Simulation summary

HISS run on interstitial hydrogen close to the interface of o-Hf0.5Zr0.5O2(100) with amorphous SiO2, on the a-SiO2 side, 1.8 Å from interface 1, bonds: 1 O at charge +1, 1 Si at charge -1 (remark: one site in one model; a metastable level in HSE06; the H stays a proton, with its electrons on the stack's own atoms; its depth differs with its charge; the same calculation in HSE06 missed its lab check) finished: (+1/0) charge transition level above the VBM of orthorhombic Hf0.5Zr0.5O2 = 6.29 eV, (0/-1) charge transition level above the VBM of orthorhombic Hf0.5Zr0.5O2 = 3.31 eV